{"compound": "clean Ir(111)", "system": "surface Ir atom (bonded to 9 Ir, and to O of the adsorbate; level with the adsorbate-free surface's top heavy atom; one of 2 alike) beside intact adsorbed CF3COOH, surface concentration Γ = 0.98 nm⁻²", "method": "r2SCAN ΔSCF on r2SCAN+rVV10 geometries", "remark": "its lab check passed, but had no case like this", "core-level Ir 4f7/2 binding energy (from the Fermi level, calibrated to one measured line) [eV]": 60.64, "core-level Ir 4f7/2 binding-energy shift (relative to the substrate's own line) [eV]": -0.16, "initial-state part of the Ir 4f7/2 shift (relative to the substrate's own line) [eV]": -0.20, "final-state (screening) part of the Ir 4f7/2 shift (relative to the substrate's own line) [eV]": 0.04}